First-principles data

DD-PBE0 on HSE06 geometries run on diamond cubic Si (Fd-3m), Zn on Si's site next to Zn on Si's site, charge 0, spin 1, about D3d symmetry, nucleus: Si with 4 Si at 2.34 to 2.36 Å, 2.34 Å from the atom with the most spin, mean of 12 alike (remark: the ground state is unsure; probably depends on the cell's size; the isotropic part lacks core polarization) finished: isotropic ²⁹Si hyperfine coupling a = 1.32 MHz, axial ²⁹Si hyperfine coupling b (A∥ = a + 2b) = -1.01 MHz
HSE06 run on β-Si₃N₄, P_{Si}–V_{N} center, charge +1, spin 1/2, on the N site with 3 Si at a mean 1.74 Å, about C1 symmetry, nucleus: Si with 3 N at 1.73 to 1.75 Å, 2.96 Å from the atom with the most spin (remark: this charge is never the stable one; the isotropic part lacks core polarization) finished: isotropic ²⁹Si hyperfine coupling a = -240 MHz, axial ²⁹Si hyperfine coupling b (A∥ = a + 2b) = -19.6 MHz
r²SCAN on HSE06 geometries run on 4H-SiC, B_{Si}–Oᵢ center, 4H polytype, charge 0, spin 1/2, on the hexagonal site of Si, about C1 symmetry, nucleus: Si with 4 C at 1.87 to 1.89 Å, 4.52 Å from the atom with the most spin (remark: the isotropic part lacks core polarization) finished: isotropic ²⁹Si hyperfine coupling a = -11.6 MHz, axial ²⁹Si hyperfine coupling b (A∥ = a + 2b) = -1.69 MHz